Crystal & Symmetry & Functional & Shear elastic modulus [GPa] & Modulus of elasticity in tension [GPa] \\
\hline
Hf2ReTc3 & No. 166 & DFT (r2SCAN) & 39 & 110 \\